When Hf5TiMo2Ga4 in Cm is calculated with GGA-PBEsol, the formation energy per atom is -0.4 eV per atom.
We ran r2SCAN+rVV10 on W2IrNiCu2Al2 in P-4m2 (in the unit cell of Ti2IrNiCu2Al2) and found that its computed band-gap energy is 0.0 eV.